Simulation summary

Crystal; System; Functional; Remark; Solute segregation energy to the lowest-energy site from a substitutional site in bulk Rh (negative if bound) [eV]
Zr at the Σ3 (112)[1-10] symmetric tilt grain boundary in fcc Rh; one solute atom per 0.71 nm²; RPBE; the same calculation in r2SCAN missed its lab check; -0.34